DFT (LDA) run on Rh2InCu3O6 (C2/m, No. 12) finished: mixing energy relative to CuRhO2 and CuInO2 in the R-3m structure = -2.279 meV/atom